DFT results

[DFT (PBEsol)] SnCu₄Sb [#166]: average volume per atom = 16.5 A^3/atom
[r2SCAN meta-GGA] Ag₂BaP₄ [#70] (remark: without LO-TO splitting): highest Γ-point phonon frequency = 448 cm-1
[r2SCAN meta-GGA] AlAg₃B₈ [#191]: electronic density of states near the Fermi level (within about 0.4 eV) = 0.214 states/eV per atom
[r2SCAN meta-GGA] Mg₂RbBO₃Br₂ [#155]: average volume per atom = 24.2 A^3/atom
[DFT (PBEsol)] AlMoTaTi [#35]: average volume per atom = 16.1 A^3/atom
[r2SCAN-L] Zn₄CdO₅ [#160], (0001) biaxial strain, ε = +3%: calculated band gap Eg = 0.41 eV
[RS-DDH] In₂Tl₃Cl₂Br₃ [#8], (001) biaxial strain, ε = +2.4%: calculated band gap Eg = 3.16 eV
[HSE06 hybrid DFT] BiLu₂Te [#12]: calculated band gap Eg = 0.00 eV